tetragonal In<sub>2</sub>B<sub>2</sub>AsSb<sub>3</sub> (P-4m2) by PET-OMAD-S (machine-learned potential) → energy of formation 0.27 eV/atom